gaseous Ti(vinyl)(NMe2)3, name: tris(dimethylamido)(vinyl)titanium by ωB97M-V//ωB97X-D3(BJ) -> Ti-centred 3d character of the orbital holding the additional electron in the structurally relaxed anion 89 %, C-centred 2p character of the orbital holding the additional electron in the structurally relaxed anion 7 %, rms radius of the added electron's orbital at the anion equilibrium geometry 1.3 Å